aqueous conversion of [NbO(C2H4NO2)(C2H5NO2)(OH)2] (distorted octahedral, singlet, ligand bound by 1 amine N and 2 carboxyl O, protonated at amine N) to [NbO(C2H4NO2)2(OH)(H2O)] (pentagonal bipyramidal, singlet, ligand bound by 2 amine N and 2 carboxyl O), balanced by liquid water; ligand, in any protonation state: glycinate
functional: LC-ωPBE-D3(BJ)/SMD//B3LYP-D4 with no outer waters
remark: not checked against measurements
standard Gibbs free energy change at 25 °C: 4.7 kJ mol⁻¹